Au3Pd (space group I4/mmm); r2SCAN; Debye temperature derived from elastic moduli 163.9 K
CdTe (space group P4_2/mnm); HSE06; calculated E_g (direct) 1.630 eV; m_h* (harmonic average over directions) 0.320 m₀; vs measured: CdTe (cubic, F-43m): band gap = 1.45 eV; CdTe (zincblende, F-43m): hole mass = 0.75 m_e